Simulation summary

| Crystal | Case | Method | Remark | NQCC C_Q for ¹⁷O [MHz] |
|---|---|---|---|---|
| amorphous InGaZnO4 of low density (5.24 g/cm³) | O atom (bonded to 1 In and 3 Zn; 2.81 Å from the defect) at an O vacancy holding one H (charge -1; as H on metal; the missing O was bonded to 2 Ga and 1 Zn; nearest metals Ga at 1.4 Å, Ga at 1.4 Å, Zn at 1.9 Å, Ga at 3.8 Å and In at 3.8 Å) | LAK on r²SCAN geometries | such values missed their lab check; a learned potential made the glass; metals trap two of the electrons, and in HSE06 such forms are almost never as stable as charge +1 | -0.91 |